Computed values

| crystal | system | method | remark | result |
|---|---|---|---|---|
| gaseous NHBr2 | name: dibromoamine | binary-encounter-Bethe (BEB) theory on Hartree-Fock orbitals with an ωB97M-V threshold | not checked against measurements | electron-impact ionization rate coefficient (Maxwellian electrons, kT = 2 eV) 2.9e-16 m³/s; electron-impact ionization rate coefficient (Maxwellian electrons, kT = 3 eV) 2.4e-15 m³/s; electron-impact ionization rate coefficient (Maxwellian electrons, kT = 5 eV) 1.5e-14 m³/s; electron-impact ionization rate coefficient (Maxwellian electrons, kT = 10 eV) 7.5e-14 m³/s |
| OH⁻-mediated Ge–O bond scission in the GeO2 model cluster GeCl3-OGeH3 in water | extra explicit waters: 3, etchant: 1 M, mechanism: associative | PBE0-D3(BJ)/SMD//B3LYP-D4 | this method missed its lab check; the change with temperature is unreliable | log10 of the Eyring rate per bond in s⁻¹ (80 °C, 1 mol/L of etchant) 3.9 |